Computed values

r2SCAN+rVV10 predicts that SiF<sub>3</sub> [No. 14] has a volume of 14 Å³/atom. GGA-PBE predicts that TbMgPd intermetallic [No. 189] has a volume of 22 Å³/atom. r2SCAN+rVV10 predicts that Eu(OH)Cl [No. 160] has a volume of 18 Å³/atom. r2SCAN+D4 gives La<sub>2</sub>Cd<sub>3</sub>O<sub>2</sub>Br<sub>8</sub> [No. 164] a volume of 28 Å³/atom. r²SCAN predicts that MgTiRh<sub>6</sub>B (magnesium titanium rhodium boride) [No. 216] has a volume of 13 Å³/atom. r²SCAN predicts that GdPt<sub>3</sub>Cd<sub>4</sub> intermetallic [No. 71] has a volume of 20 Å³/atom. r2SCAN+U gives Ba<sub>2</sub>CoTi<sub>2</sub>O<sub>7</sub> (barium cobalt titanium oxide) [No. 113] a volume of 17 Å³/atom. r²SCAN gives BeMnO2 [Pna21] a volume of 9 Å³/atom. r²SCAN predicts that Pd<sub>2</sub>In intermetallic [No. 62] has a volume of 17 Å³/atom. r²SCAN gives Tl<sub>2</sub>CdSnSe<sub>4</sub> (thallium cadmium tin selenide) [No. 121] a volume of 29 Å³/atom. r²SCAN predicts that Rb<sub>4</sub>VP<sub>2</sub>H<sub>2</sub> [No. 139] has a volume of 34 Å³/atom. r²SCAN predicts that ScZr2NbAu2 [P4/mmm] has a volume of 20 Å³/atom.